Computed values

Task: estimate the harmonic transition-state theory on RPBE//rev-vdW-DF2 result for the reaction MoOCl4* → MoCl4* + O* on Si-terminated tetragonal MoSi2(112) precovered with 6.5 Cl per nm² (1.24 nm² cell) (remark: the surface itself rearranges; the layer rearranges into a higher form than its reference, and a lower one may exist; may include a further rebuilding of the surface; the barrier may be far too high, as the top wasn't joined to the reactant; any barrier to entering the layer is left out; no saddle, as the path falls straight to the products; may be too fast, as any rise to the separated fragments isn't counted).
Answer: log10 of the reaction probability per collision from the gas (300 °C, if the layer doesn't block it) -26.0

Task: estimate the PBEsol on HSE06 geometries result for a substitutional manganese impurity at the gallium site complexed with a nitrogen vacancy in gallium nitride (charge 0, spin 5/2, about Cs symmetry, nucleus: Ga with 4 N at 1.92 to 1.96 Å, 3.29 Å from the atom with the most spin, mean of 2 alike).
Answer: quadrupole coupling eQVzz/h of ⁶⁹Ga -6.72 MHz and net spin on the atom (in its Voronoi cell) 0.010 electrons

Task: estimate the transition-state theory with Eckart tunneling on r2SCAN-D4//ωB97X-D3(BJ) result for the homogeneous gas-phase protolytic reaction between GeH4 and CH3C(O)OH producing GeH3OC(CH3)(O) and H2 (remark: the same calculation in ωB97M-V missed its lab check on rates).
Answer: log10 of the rate constant in cm³ molecule⁻¹ s⁻¹ (100 °C, high-pressure limit) -31.0, log10 of the rate constant in cm³ molecule⁻¹ s⁻¹ (200 °C, high-pressure limit) -27.3, log10 of the rate constant in cm³ molecule⁻¹ s⁻¹ (300 °C, high-pressure limit) -24.7 and log10 of the rate constant in cm³ molecule⁻¹ s⁻¹ (400 °C, high-pressure limit) -22.9

Q: What does rev-vdW-DF2 give for Rh(PF3) on P-precovered Rh(111) (6.0 P/nm²) (surface cell area 1.01 nm²)?
A: The net Bader charge on the adsorbate is 0.00 e, the work function change on adsorption is 0.09 eV and the highest harmonic wavenumber of the adsorbate is 833 cm-1.

Q: What does GGA-PBEsol give for C diffusion along the Σ11 (332)[1-10] symmetric tilt grain boundary in bcc Mo (remark: the same calculation in r2SCAN missed its lab check)?
A: The segregation energy from its most stable site in bulk Mo (negative if bound) is -2.15 eV.

Q: What does HSE06 on r2SCAN geometries give for strontium interstitial in amorphous SiBCN with 8% hydrogen (0 charge state, average over supercells) (remark: not checked against measurements; the glass is a bond-switching model; the guest binds to a flaw of the glass in some cells)?
A: The barrier to migrate 10 Å from its lowest site is 2.59 eV.

Task: estimate the PBE0-D3(BJ)/SMD//B3LYP-D4 with no outer waters and a literature proton hydration energy result for the aqueous equilibrium [Zn(C2H7O7P2)(H2O)4]⁺ ⇌ [Zn(C2H6O7P2)(H2O)4] + H⁺ (ligand, in any protonation state: 1-hydroxyethane-1,1-diphosphonate) (remark: the same calculation in ωB97M-V/SMD missed its lab check; the method's mean absolute error on like measurements is 4.1 log units).
Answer: pKa at 25 °C -1.7

Task: estimate the HISS result for interstitial C near the interface of amorphous HfO2 on amorphous In3GaZn2O8 (0.9 Å into the amorphous In3GaZn2O8 from interface 2, bonded to 3 O at charge +4, bonded to 1 In + 2 O at charge +2) (remark: one site in one model; a metastable level in HSE06; the glass itself may hold the carrier; includes a wider rearrangement of the stack; not converged with the cell's size; the same calculation in HSE06 missed its lab check).
Answer: transition level above valence band of amorphous In3GaZn2O8 (+3/+2) 2.39 eV